Simulation summary

Compound & Case & Method & Net spin on all the C atoms [electrons] & Net spin on all the Fe atoms [electrons] & Net spin on all the Si atoms [electrons] \\
\hline
4H-carborundum & Fe at an interstitial site, 4H polytype, charge +1, spin 3/2, about C3v symmetry & r2SCAN on HSE06 geometries & 0.35 & 2.48 & 0.17 \\